Calculated properties

- beta-Si3N4, Ag(Si), M_tot = 1 μ_B at q = -2, M_tot = 0 μ_B at q = -3: r²SCAN mass-weighted displacement ΔQ between the charge states (-2/-3) 2.51 amu^½ Å, largest displacement of an atom between the charge states (-2/-3) 0.22 Å
- wurtzite GaN (No. 186), V(N)-V(Ga) associate, M_tot = 1 μ_B at q = +3, M_tot = 2 μ_B at q = +2: HISS (remark: the spin is unsure; may be a broken-symmetry spin state) mass-weighted displacement ΔQ between the charge states (+3/+2) 2.02 amu^½ Å, largest displacement of an atom between the charge states (+3/+2) 0.19 Å